DFT results

Calculations on Hf(NEtMe)4 adsorbed on α-cristobalite SiO2(101) with 4.9 Si-CH3 per nm² (coverage 0.61 per nm², intact) with rev-vdW-DF2//r2SCAN+rVV10 (remark: not checked against measurements) yield an adsorption energy (negative if bound) of -0.57 eV.